First-principles data

CNNbTi [P-6m2], on the lattice of NbMoCN by LAK → computed VBM–CBM gap 0.00 eV
ordered Hg0.25Zn0.5Cd0.25S0.25Se0.75 [Cm] by BEEF-vdW → volume 26.4 Å^3/atom
Ni5Ta [F-43m], -2.4% uniaxial strain along [111] by r²SCAN → volume 11.4 Å^3/atom
ordered Mg0.8Zn0.2O [I4/m] by r²SCAN → E_f -2.75 eV/atom
HgPbSn2Te4 [P2/m] by PET-OMat-S (machine-learned potential) → volume 32.6 Å^3/atom
Lu4N2S2Se [C2/m] by DSH+SOC → computed Eg (direct) 2.954 eV
AlOZr6 [R-3] by r²SCAN → unit cell dimension a 8.477 Å, lattice parameter c 7.645 Å, mass density 6.180 g/cc, mean nearest-neighbour (NN) spacing 2.374 Å
GaS3ScTeZn [P1] by GGA-PBEsol (remark: doubtful) → orientationally averaged effective hole mass (harmonic average) 0.562 mₑ
AgHfInPd [F-43m] by GGA-PBEsol → bulk modulus 145 GPa
Bi2Si2O7 [C2/m] by SevenNet-l3i5 (machine-learned potential) → lowest optical phonon frequency at Γ (imaginary shown as negative) 58.46 cm^-1
ordered Ca2Zn0.5Cd0.5As2 [Cm] by GGA-PBEsol (remark: doubtful) → static dielectric constant κ 18.7
GeO6Sr2Ti [Fm-3m] by SOGGA → E_f -2.81 eV/atom
chalcopyrite AgAlSe2 [I-42d], at 2 GPa by HISS+SOC → computed Eg (direct) 2.837 eV; vs expt.: AgAlSe2 (chalcopyrite, I-42d) at ambient pressure: band gap 2.55 eV
AlHfIn2 [I-4m2] by GGA-PBEsol → elastic tensor component C13 52.91 GPa, elastic tensor component C33 171.0 GPa, elastic tensor component C44 59.82 GPa, Poisson's ratio (Hill) 0.244, longitudinal wave velocity of the polycrystalline aggregate 4.421 km/s, transverse acoustic velocity vT in polycrystalline form 2.572 km/s
Sr2Au4ZnGaIn2 [C222] by MACE-MPA-0 (machine-learned potential) → G_Hill 13.57 GPa, Hill-averaged Young's modulus 37.54 GPa, Poisson's ratio (Hill) 0.383, longitudinal wave velocity of the polycrystalline aggregate 2.787 km/s, transverse acoustic velocity vT in polycrystalline form 1.214 km/s, θD^el 141.6 K
AuBTi [Cmcm] by LDA → volume 12.1 Å^3/atom
cubic FeGaMn2 by GGA-PBEsol (remark: doubtful) → unit cell dimension a 5.670 Å, mass density 8.578 g/cc, mean nearest-neighbour (NN) spacing 2.455 Å
Ca3N2 [P-3m1], +1.2% biaxial strain in the (10-10) plane by SOGGA (remark: without LO-TO splitting) → highest-frequency Γ mode without LO–TO splitting 411 cm^-1
OZn [R3m], +4.5% uniaxial strain along [0001] by GGA-PBEsol → energy difference ΔE with respect to the unstrained lattice 11.09 meV atom⁻¹, uniaxial stress (tension positive) 7.527 GPa
GeNi3Si2 [P4mm] by r²SCAN → volume 12.6 Å^3/atom
Cr3Mo2WB6 [C2] by GGA-PBEsol → volume 9.2 Å^3/atom
Re4CoNiSn6 [Immm] by GGA-PBEsol (remark: doubtful: the cell and its end members may not have kept one structure) → mixing energy relative to Re2CoSn3 and Re2NiSn3 in the Cmmm structure -5.713 meV atom⁻¹
HfMg2Zn3 [P4/mmm] by r²SCAN → E_f -0.14 eV/atom
VClBr3 [Pmn21], at 4 GPa by HSE06+D3(BJ) → total magnetic moment per atom 0.20 μB/atom